* CdSiS3 in P3m1, 2D form, 2-layer slab: PBE+D3(BJ) cleavage energy 0.41 J m⁻²